Computed values

According to DFT-HSE06, a Cr-for-B substitution (Cr_B) in zinc blende BP (space group F-43m) (defect charge of -1) (remark: from a small supercell, whose images affect the defect strongly) has a distance from Cr to P (the 4 nearest P) of 2.13 Å and a stretching force constant between Cr and P (the 4 nearest P) of 15.8 eV/Å².
According to DFT-HSE06, Cr on Al's site in zinc-blende AlP (space group F-43m) (charge +1, 2 unpaired electrons) has a distance from Cr to P (the 4 nearest P) of 2.34 Å and a stretching force constant between Cr and P (the 4 nearest P) of 6.8 eV/Å².